Calculated properties

Q: What does LDA give for FeCo (Cmmm) (remark: doubtful: it includes the strain energy of another functional's geometry)?
A: The formation energy per atom is 0.10 eV atom⁻¹.